DFT (r2SCAN) run on hexagonal Laves phase Mn2Co3Ge in P63/mmc, #194, (10-12) facet finished: work function Φ = 4.09 eV
DFT (r2SCAN) run on β-Mo2N, (101) facet finished: work function Φ = 3.87 eV [experiment: Mo2N (phase not stated): work function 5.33 eV]